DFT results

Mg3Al2Cd16Te21 (No. 8), far pair
functional: r2SCAN meta-GGA
length of lattice vector a: 8.020 Å
b: 13.96 Å
lattice constant c: 26.38 Å
closest separation of the Al atom pair: 7.864 Å

Mg2AgGa8 (No. 65), point defect Ge_Ga (site 3 of 3), 1 in 24
functional: r2SCAN meta-GGA
length of lattice vector a: 5.790 Å
b: 5.815 Å
lattice constant c: 11.98 Å
average nearest-neighbor distance at the 10-coordinate dopant site: 2.872 Å
volumetric strain based on volume per atom: 0.397 %

YbAg2Si2 (I4/mmm), Li substituting for Ag, 1 in 10
functional: r2SCAN meta-GGA
length of lattice vector a: 4.146 Å
lattice constant c: 10.70 Å
average nearest-neighbor distance at the 4-coordinate dopant site: 2.575 Å
volumetric strain based on volume per atom: -0.692 %

chalcopyrite CdGeAs2 (No. 122), point defect S_As, 1 in 16
functional: r2SCAN meta-GGA
length of lattice vector a: 5.976 Å
lattice constant c: 11.34 Å
average nearest-neighbor distance at the 4-coordinate dopant site: 2.564 Å
volumetric strain based on volume per atom: 0.234 %

Nb2Pt3 (No. 12)
functional: r2SCAN meta-GGA
length of lattice vector a: 4.891 Å
b: 14.29 Å
lattice constant c: 2.801 Å

ordered InP0.8Sb0.2 (No. 8)
functional: r2SCAN meta-GGA
length of lattice vector a: 14.14 Å
b: 4.268 Å
lattice constant c: 10.45 Å

ScNbC2 (P63/mmc), La substituting for Sc, 1 in 8
functional: r2SCAN meta-GGA
length of lattice vector a: 3.394 Å
lattice constant c: 9.955 Å
average nearest-neighbor distance at the 6-coordinate dopant site: 2.624 Å
volumetric strain based on volume per atom: 5.418 %

Ti5Si3N (No. 193)
functional: r2SCAN meta-GGA
length of lattice vector a: 7.401 Å
lattice constant c: 5.152 Å

Cu2InBSe4 (I-4)
functional: r2SCAN meta-GGA
length of lattice vector a: 5.513 Å
lattice constant c: 10.84 Å

Ga2BN3 (Imm2)
functional: r2SCAN meta-GGA
length of lattice vector a: 2.959 Å
b: 8.888 Å
lattice constant c: 4.275 Å
ρ_calc: 5.680 g/cm^3
nearest-neighbor distance averaged over all atoms: 1.706 Å
minimum atomic pair distance r_min: 1.553 Å

Sr2Ag4ZnSn3 (No. 115)
functional: r2SCAN meta-GGA
length of lattice vector a: 4.642 Å
lattice constant c: 11.37 Å

CdO (No. 225), point defect Te_Cd, 25% Te
functional: r2SCAN meta-GGA
length of lattice vector a: 4.881 Å
average nearest-neighbor distance at the 6-coordinate dopant site: 2.441 Å
volumetric strain based on volume per atom: 10.29 %

U2CuAuSn2 (No. 187), point defect Ga_Sn (next to 2 Au, 3 Cu and 6 U), 8.33% Ga
functional: DFT (PBEsol)
length of lattice vector a: 4.891 Å
lattice constant c: 5.787 Å
average nearest-neighbor distance at the 11-coordinate dopant site: 2.931 Å
volumetric strain based on volume per atom: -0.836 %

In4GaAlSb6 (C2)
functional: r2SCAN meta-GGA
length of lattice vector a: 8.121 Å
b: 24.38 Å
lattice constant c: 3.190 Å

Mg4IrRhGe2 (P-6m2)
functional: r2SCAN meta-GGA
length of lattice vector a: 4.266 Å
lattice constant c: 8.778 Å

Hf3Ta2S5Se5 (No. 156)
functional: r2SCAN+D3(BJ)
length of lattice vector a: 3.586 Å
lattice constant c: 30.27 Å